Calculated properties

With r2SCAN+rVV10 shifted to the HSE06 gap, we obtain for Cs2Hg3Cl8 (space group C2/m) an index of refraction at 589 nm along a principal axis tilted 29° from a of 1.70, a refractive index n along [010] at λ = 589 nm of 1.77 and a refractive index n for 589 nm light polarised at 45° to the c axis of 1.89. With r2SCAN+rVV10 shifted to the HSE06 gap, we obtain for orthorhombic Rb4Cu2SbP (space group Amm2, orthorhombic) an index of refraction along a at a wavelength of 589 nm of 3.13, a refractive index n along [010] at λ = 589 nm of 2.57 and a c-axis refractive index at 589 nm of 2.99. Calculations on monoclinic Sr6ZnTc2O12 (space group C2/m, monoclinic) with r2SCAN shifted to the HSE06 gap yield an index of refraction at 589 nm along a principal axis tilted 45° from a of 1.27, a n(589 nm, E ⊥ ab) of 2.21 and a principal refractive index at 589 nm (45° from b) of 2.36. Calculations on trigonal NiPdPuO6 (space group P-31c, trigonal) with r2SCAN+U shifted to the HSE06 gap yield a n(E ⊥ c) at 589 nm of 4.25 and a c-axis refractive index at 589 nm of 2.78.